First-principles data

1. the reaction CNH* → CN* + H* on Si/Ti-terminated Ti5Si3(0001): harmonic transition-state theory on RPBE//rev-vdW-DF2 (remark: the program warned about an electronic state; its magnetic state may differ from rev-vdW-DF2's) log10 of the backward rate constant in s⁻¹ (300 °C, per site at unit coverages) -3.7
2. polar orthorhombic (Pca21) ZrO2 with In on 3.12% of the cation sites and Nb on 3.12% of the cation sites, stress-free, one quasi-random Zr30InNbO64 cell: LDA mean static permittivity (at fixed strain) 24.8, static permittivity along the long axis a (at fixed strain) 21.6, static permittivity along b (at fixed strain) 27.1, static permittivity along the polar axis c (at fixed strain) 25.8
3. gas-phase EI fragmentation pathway POF + e⁻ → PO + F⁺ + 2e⁻: B2GP-PLYP-D3(BJ)//ωB97X-D3(BJ) (remark: not checked against measurements) thermochemical threshold energy at 0 K 22.89 eV
4. Ti adatom (on Se face) on free-standing Janus 2H-WSSe monolayer: dielectric-dependent range-separated hybrid r2SCAN (remark: a charge is only barely stable) highest stable charge 2 e, lowest stable charge -1 e
5. clean (001) surface of silicon with 2×1 periodicity, reaction SiH2(g) → SiH2* (addition to dangling bonds; the Si atom bridges the two sites) at neighbouring atoms of two dimers in one row (bare Si and bare Si), 2.36 nm² cell: transition-state theory on HSE06-D3(BJ)//r2SCAN+rVV10 (remark: r2SCAN+rVV10 missed its lab check on barriers; a lower path may exist; a state with two lone dangling bonds may have a lower, spin-polarized form) log10 of the rate constant of crossing the barrier in s⁻¹ (from the adsorbed state, 400 °C) 4.4, log10 of the rate constant of crossing the barrier in s⁻¹ (from the adsorbed state, 600 °C) 6.3, log10 of the rate constant of crossing the barrier in s⁻¹ (from the adsorbed state, 800 °C) 7.6, log10 of the rate constant of crossing the barrier in s⁻¹ (from the adsorbed state, 1000 °C) 8.4
6. baddeleyite (ZrO2), point defect Li_Zr: r²SCAN Bader charge of the Li atom (defect charge +1) 0.90 e, Bader charge of the Li atom (defect charge 0) 0.91 e, Bader charge of the Li atom (defect charge -1) 0.91 e, Bader charge of the Li atom (defect charge -3) 0.92 e
7. an O vacancy with added 2 H near the interface of amorphous HfO2 on amorphous InGaZnO4, 0.0 Å into the amorphous HfO2 from interface 1: TASK (remark: one site in one model; shallow levels aren't counted; the passivant doesn't stay bonded at the defect; includes a wider rearrangement of the stack; its depth differs with its charge) stable charge across the gap of amorphous InGaZnO4 4 e
8. amorphous InGaZnO4, O atom (bonded to 1 In, 1 Ga and 1 Zn; 3.07 Å from the defect) at an O vacancy (charge 0; the missing O was bonded to 1 Ga and 3 Zn; nearest metals Ga at 1.5 Å, Zn at 1.5 Å, Zn at 2.6 Å, Zn at 2.7 Å and Ga at 3.6 Å): r²SCAN (remark: such values missed their lab check; a learned potential made the glass) quadrupole coupling C_Q of ¹⁷O 5.17 MHz, field-gradient asymmetry η 0.63
9. H-covered Ge(001)-2×1, band of the twist of GeH2 bonded to two Ge (mixed with the wag of GeH2 bonded to two Ge; 2 modes per cell) at the reacting site before the step H* + H* → H2(g) (with both atoms from the first of two neighbouring top atoms that aren't dimerised (GeH-H and GeH-H); each site atom also has an outer H), 2.6 nm² cell: r2SCAN+rVV10 harmonic wavenumber (intensity-weighted mean) 561 cm-1, harmonic wavenumber with D in place of H 398 cm-1
10. gaseous MoCp2(OMe)2⁺, doublet, cation of: bis(cyclopentadienyl)dimethoxomolybdenum: ωB97X-D3(BJ) zero-point energy 7.023 eV
11. Rh self-diffusion in bulk fcc Rh: RPBE (remark: the same calculation in r2SCAN missed its lab check) migration barrier of the Rh vacancy 1.74 eV, migration barrier of the Rh self-interstitial 0.20 eV
12. F_ad on Ru(0001): detailed balance with unit sticking on rev-vdW-DF2 (remark: this method missed its lab check on binding energies) log10 of the desorption rate constant in s⁻¹ (200 °C) -30.8, log10 of the desorption rate constant in s⁻¹ (300 °C) -22.9, log10 of the desorption rate constant in s⁻¹ (400 °C) -17.4
13. bare molybdenum(110), inhibitor layer of N,N-dimethylaniline (bound by PhNMe2 → C8H10N* + ½ H2), 1.54 nm² cell: r2SCAN+rVV10 (remark: this method missed its lab check on layers' densities and losses) reaction energy per added molecule (from 0 to 0.7 per nm²) -3.55 eV, reaction energy per added molecule (from 0.7 to 1.3 per nm²) -3.16 eV, reaction energy per added molecule (from 1.3 to 2 per nm²) -2.63 eV
14. TiCl4 on clean MgO(100), coverage 0.71 per nm², intact: HSE06-D3//r2SCAN+rVV10 (remark: not checked against measurements; a bond of the surface opens) adsorption energy (negative if bound) -2.85 eV
15. reactant complex of the gas-phase abstraction Pt(CH3)2(cod) + CH3 → Pt(cyclo[CH2CH2CHCHCH2CHCHCH])(CH3)2 + CH4, doublet; cod: 1,5-cyclooctadiene: PW6B95-D3(BJ)//ωB97X-D3(BJ) (remark: not checked against measurements) enthalpy at 298 K relative to the separated reactants -28.3 kJ/mol
16. wurtzite AlN doped with 37.5% Sc on the cation sites, stress-free, one quasi-random Al30Sc18N48 cell, single domain: PBEsol piezoelectric constant e33 2.81 C/m², piezoelectric constant e31 -0.79 C/m², piezoelectric constant e15 -0.24 C/m², piezoelectric constant e31,f of a clamped film -3.07 C/m²
17. a-InGaZnO (In:Ga:Zn = 2:2:1) with one O atom replaced by F, at an O site originally bonded to In at 2.12 Å, Zn at 2.13 Å, In at 2.19 Å, In at 2.25 Å: r²SCAN (remark: a learned potential made the glass; not checked against measurements; one site in one model; in a larger cell the conduction band may take its electrons; includes a lasting rearrangement of the glass) transition level below conduction band (+1/-1) -1.10 eV
18. Ni2Si (Pnma), point defect B_i: r²SCAN (remark: not checked against measurements) formation energy relative to that of B's most stable site (extreme Ni-rich limit, where a native defect costs no energy) 2.51 eV, formation energy relative to that of B's most stable site (extreme Si-rich limit, where a native defect costs no energy) 0.64 eV, formation energy relative to that of B's most stable site (chemical potentials midway between their two extremes) 1.39 eV
19. ML SnS2 atop polar ML CuInP2Se6, √3×√3 on 1×1 cells, rotated by 30°, the polar layer strained to fit, the polar layer's dipole away from SnS2, which lies on its side without the Cu: optB86b-vdW (remark: not checked against measurements) interlayer binding energy 20.96 meV/Å², interlayer spacing between the facing atomic planes 3.040 Å, electrostatic potential step (vacuum above minus below) -0.517 V
20. amorphous In-Ga-Zn oxide (In:Ga:Zn = 2:1:1): r²SCAN (remark: a learned potential made the glass) mean In-O bond length 2.180 Å, mean Ga-O bond length 1.893 Å, mean Zn-O bond length 2.011 Å, mean coordination number of In 5.49, mean coordination number of Ga 4.33, mean coordination number of Zn 4.19
21. cyclo[CH(SiI3)CHCHCHCH] adsorbed on Co/Si-terminated CoSi(100): optB88-vdW//rev-vdW-DF2 (remark: the same calculation in rev-vdW-DF2 missed its lab check) adsorption energy (negative if bound) -2.29 eV, formation energy (against HI(g), SiH4(g), CH4(g) and H2(g)) 1.42 eV
22. hydroxylated monoclinic HfO2(-111) surface (2.3 terminal OH/nm², 2.3 bridging OH/nm²), surface O atom (bonded to H and Hf, and to Si of the adsorbate; 0.3 Å above the adsorbate-free surface's top heavy atom) beside intact adsorbed SiCl4, coverage 0.76 per nm²: HSE06 ΔSCF on r2SCAN+rVV10 geometries (remark: its lab check passed, but had no case like this; at best metastable, as a reacted form is lower) core-level O 1s binding energy (from the vacuum level of the adsorbate-free surface, calibrated to one measured line) 538.26 eV, core-level O 1s binding-energy shift (relative to the substrate's own line) 3.07 eV
23. gaseous AlH3(NH3), name: amminetrihydridoaluminium: PBE0-D3(BJ)//ωB97X-D3(BJ) (remark: not checked against measurements) vertical ionization energy 9.79 eV, adiabatic ionization energy 8.73 eV
24. h-BN-like ZnO with 16.7% Mg substitution on the cation sublattice, layers constrained to be planar, clamped to the wurtzite phase's (0001) plane at -1% biaxial strain, one quasi-random Zn40Mg8O48 cell: LDA (remark: not checked against measurements) lattice constant a 3.163 Å, lattice constant c 4.792 Å
25. ligand-exchange equilibrium [Pb(NH2OH)(H2O)5]²⁺ + NH2OH ⇌ [Pb(NH2OH)2(H2O)3]²⁺ + 2 H2O in water, ligand, in any protonation state: hydroxylamine: r2SCAN-D4/SMD//B3LYP-D4 with no outer waters (remark: the same calculation in ωB97M-V/SMD missed its lab check; the method's mean absolute error on like measurements is 8.8 log units) log10 of the binding constant at 25 °C 3.4
26. amorphous SiO2 with 4.1 OH per nm², reaction O-H* + Mo(cht)(CO)3 → O-Mo(CO)3(cht·H)* (Mo(cht)(CO)3 = tricarbonyl(cycloheptatriene)molybdenum) at a full inhibitor layer of acetic acid (bound by AcOH + OH* → C2H3O2* + H2O; 3.4 per nm²), less one molecule per cell,, 1.45 nm² cell, gas at 10 Pa: transition-state theory on HSE06-D3(BJ)//r2SCAN+rVV10 (remark: not checked against measurements; one patch of a glass that a learned potential made; the slab has a lower form; with estimated vibrations) Arrhenius activation energy of the reaction from the adsorbed state (250 °C) 1.22 eV, log10 of the rate constant of the reaction from the adsorbed state in s⁻¹ (250 °C) -0.2, log10 of the reverse rate constant in s⁻¹ (250 °C) 4.7, log10 of the forward rate per site in s⁻¹, ignoring the reverse reaction (250 °C) -6.9
27. Al(CH3)BrCl/Al3Sc(111) with mixed Al/Sc termination: detailed balance with unit sticking on rev-vdW-DF2 (remark: this method missed its lab check on binding energies; some starts fell apart, so it may be short-lived) log10 of the desorption rate constant in s⁻¹ (200 °C) -1.9, log10 of the desorption rate constant in s⁻¹ (300 °C) 1.4, log10 of the desorption rate constant in s⁻¹ (400 °C) 3.6
28. substitutional P on one Si site 0.6 Å below the Si-terminated C54-TiSi2(111) surface, axes a < b < c: r2SCAN+rVV10 on rescaled rev-vdW-DF2 geometries (remark: the same calculation in rev-vdW-DF2 missed its lab check on pure metals; the clean surface is partly reconstructed) substitution energy (P taken from gaseous PH3 minus 3/2 H2, Si returned to solid Si) -0.98 eV, segregation energy (from the like site 4.4 Å deep, negative if this site is favored) -0.48 eV
29. isolated neutral I–Ba diatomic system, lowest electronic state found: scalar-relativistic r2SCAN highest occupied orbital energy (0.35 Å apart) -3.80 eV, highest occupied orbital energy (0.4 Å apart) -3.43 eV, highest occupied orbital energy (0.45 Å apart) -4.49 eV, highest occupied orbital energy (0.5 Å apart) -7.12 eV, highest occupied orbital energy (0.6 Å apart) -5.34 eV, highest occupied orbital energy (0.7 Å apart) -4.13 eV
30. amorphous WO3 with 4.1 OH per nm² (a model of tungsten's native oxide), reaction O-H* + Ru(tmm)(CO)3 → O-Ru(CO)3(tmm·H)* (Ru(tmm)(CO)3 = tricarbonyl(trimethylenemethane)ruthenium) at a full inhibitor layer of acetic acid (bound by AcOH + OH* → C2H3O2* + H2O; 3.4 per nm²), less one molecule per cell,, 1.46 nm² cell: r2SCAN+rVV10 (remark: not checked against measurements; one patch of a glass that a learned potential made) reaction energy (from the separated reactants to the adsorbed products) -0.81 eV
31. rutile (TiO2), point defect W_i, with the pure elements as reservoirs: r2SCAN with HSE06 band edges (remark: a lower state may be missing; the guest may have taken a host atom's site; an unsure finite-size correction; not checked against measurements) formation energy with Fermi level in mid gap -4.58 eV, most stable charge with Fermi level in mid gap 6 e
32. antipolar orthorhombic Hf0.5Zr0.5O2 (Pbca) with 6.25 cat.% La, 3.12 cat.% Si and charge-compensating oxygen vacancies (1.56% of O sites), stress-free, one quasi-random Zr15Hf14La2SiO63 cell: r2SCAN+rVV10 (remark: not checked against measurements) energy relative to the polar Pca21 phase -4.1 meV per formula unit